Calculated properties

ZrCoSi<sub>3</sub> (space group Cmmm, No. 65) by PBEsol -> formation enthalpy -0.75 eV atom⁻¹
CsCl-type ruthenium monosilicide (space group Pm-3m, No. 221), vanadium atom occupying a Ru lattice site, 1 in 16 by r2SCAN -> average DOS within approximately ±0.4 eV of the Fermi level 0.314 states/eV per atom
Ta<sub>2</sub>CrCo<sub>3</sub> (space group R-3m, No. 166), Mn<sub>Co</sub>, 1 in 12 by r2SCAN -> substitution energy E<sub>sub</sub> 0.12 eV
K2TiWN4 (space group I-4, no. 82), neutral Ti-on-K antisite defect (site 1 of 2), 40-atom simulation cell by r²SCAN+D3(BJ)-ATM -> total spin magnetic moment of the cell 2.997 Bohr magnetons, largest atomic spin magnetic moment 1.632 Bohr magnetons
CuInSn<sub>2</sub> (space group P4/mmm, No. 123) by r2SCAN -> unit-cell parameter a 3.215 angstrom, lattice constant c 8.811 angstrom, density 7.583 g/cm3, average distance from each atom to its closest neighbor 2.951 angstrom, shortest interatomic contact 2.863 angstrom
BaAg<sub>2</sub>GaGe(100) slab (space group P4/nmm, No. 129), 4.5 Å film by LDA -> surface energy per unit area 1.04 J m-2
GaAlS<sub>3</sub> (space group R32, No. 155), neutral V<sub>Ga</sub>, 40-atom cell by r2SCAN -> average outward relaxation of the first-neighbor shell around the defect 0.041 angstrom, maximum change in position of a host atom 0.346 angstrom
In<sub>2</sub>Al<sub>4</sub>As<sub>3</sub>Sb<sub>3</sub> (space group P3m1, No. 156), neutral V<sub>In</sub> (next to 4 As), 48-atom cell by EV93 (remark: doubtful: the moment doesn't fit the electron count, so bands are partly filled on this k-mesh) -> total spin magnetic moment of the cell 1.226 Bohr magnetons, largest atomic spin magnetic moment 0.285 Bohr magnetons
Pb<sub>2</sub>TiNbO<sub>6</sub> (space group Fm-3m, No. 225), In<sub>Pb</sub>, 1 in 8 by r2SCAN -> unit-cell parameter a 7.993 angstrom, average nearest-neighbor distance at the 12-coordinate dopant site 2.883 angstrom, change in cell volume per atom -0.117 %
AlB2-type NbB2 (space group P6/mmm), Rh substituting for Nb, 1 in 8 by PBEsol -> average DOS within approximately ±0.4 eV of the Fermi level 0.331 states/eV per atom
BaIrCu (space group C2/m, No. 12), La<sub>Ba</sub>, 1 in 12 by HSE06 -> substitution energy E<sub>sub</sub> -0.78 eV
TaCo6Si6 (space group P6/mmm), (10-11) surface, 3.6 Å film by PBEsol -> surface energy per unit area 2.35 J m-2
Ni<sub>3</sub>Sb(100) slab (space group I4/mmm, No. 139), 7.3 Å film by r2SCAN -> average distance from each atom to its closest neighbor 2.505 angstrom, slab thickness between the outermost nuclei 5.782 angstrom, shortest interatomic contact 2.466 angstrom
Cs5Hg19 (space group I4/m), In substituting for Hg (4-fold site), 1 in 19 by PBEsol -> substitution energy E<sub>sub</sub> 0.40 eV
Ti<sub>3</sub>TaSn<sub>2</sub>(10-10) slab (space group P-3m1, No. 164), 16.1 Å film by EV93 -> average DOS within approximately ±0.2 eV of the Fermi level 0.878 states/eV per atom
bismuth(I) bromide (BiBr) (space group P-1, No. 2), Pb<sub>Bi</sub> (site 1 of 4), 1 in 16 by rVV10 -> substitution energy E<sub>sub</sub> -0.06 eV
Ta2Mo2CN (space group P-3m1), (10-10) surface, 13.4 Å film by r2SCAN -> average distance from each atom to its closest neighbor 2.105 angstrom, slab thickness between the outermost nuclei 12.03 angstrom, shortest interatomic contact 1.960 angstrom
In<sub>2</sub>BNP<sub>2</sub> (space group P3m1, No. 156), neutral In<sub>P</sub> (4-fold site), 24-atom cell by PBEsol -> average DOS within approximately ±0.4 eV of the Fermi level 0.164 states/eV per atom
MnCoGa<sub>2</sub> (space group P4/mmm, No. 123), Ni<sub>Co</sub>, 1 in 8 by PBEsol -> substitution energy E<sub>sub</sub> -0.22 eV
IrRhCuSi (space group F-43m), neutral Ir vacancy, 32-atom cell, from the pure elements by r2SCAN -> E<sub>form</sub> 1.00 eV
VNiGe(110) slab (space group Pnma, No. 62), 9.3 Å film by HSE06 -> work function φ 4.24 eV
Zr<sub>6</sub>B<sub>2</sub>CS<sub>3</sub>(100) slab (space group C2/m, No. 12), 22.5 Å film by BEEF-vdW -> work function φ 3.84 eV
Ca<sub>5</sub>Ir<sub>3</sub>O<sub>12</sub> (space group P-62m, No. 189) by r2SCAN -> formation enthalpy -2.14 eV atom⁻¹
PtTe (space group R-3m, No. 166), Sn<sub>Pt</sub>, 1 in 14 by r2SCAN -> average DOS within approximately ±0.4 eV of the Fermi level 0.443 states/eV per atom
vanadium metal (V), (0001)-oriented film, about 11 Å thick by HSE06 -> work function φ 3.98 eV
Ca<sub>2</sub>PdAl<sub>3</sub> (space group P6<sub>3</sub>/mmc, No. 194) by OFR2 -> average DOS within approximately ±0.4 eV of the Fermi level 0.402 states/eV per atom
Ba<sub>2</sub>V<sub>3</sub>O<sub>9</sub> (space group P2<sub>1</sub>, No. 4), Ge<sub>O</sub> (site 7 of 9), 1 in 18 by PBEsol+SOC -> total spin magnetic moment of the cell 2 Bohr magnetons, largest atomic spin magnetic moment 1.499 Bohr magnetons, maximum on-site orbital magnetic moment (absolute value) 0.036 Bohr magnetons
Sc<sub>2</sub>Co<sub>2</sub>Si (space group C2/c, No. 15) by PBEsol -> average DOS within approximately ±0.2 eV of the Fermi level 0.855 states/eV per atom, Voigt–Reuss–Hill shear modulus 45.05 GPa, Hill-averaged Young's modulus 121.7 GPa, Voigt-Reuss-Hill Poisson ratio ν<sub>VRH</sub> 0.351, speed of sound (longitudinal, polycrystalline) 6.069 km/s, transverse sound velocity v<sub>t</sub> of the polycrystalline aggregate 2.910 km/s
MgZnO2 (space group P63mc), neutral Zn vacancy, 32-atom cell, from the pure elements by r2SCAN -> E<sub>form</sub> 6.27 eV
silver metaborate (AgBO<sub>2</sub>) (space group C2/c, No. 15) by PBEsol+D3(BJ) (remark: doubtful: it includes the strain energy of another functional's geometry) -> formation enthalpy -1.46 eV atom⁻¹
Pt<sub>3</sub>Cu<sub>2</sub>In (space group C2/m, No. 12), Pd<sub>Pt</sub> (next to 6 Cu, 2 In and 4 Pt), 1 in 18 by HSE06 -> average DOS within approximately ±0.4 eV of the Fermi level 0.260 states/eV per atom
ScTiIr(10-10) slab (space group P-62m, No. 189), 3.8 Å film by PET-MAD-S 1.6 (machine-learned potential) -> surface energy per unit area 2.01 J m-2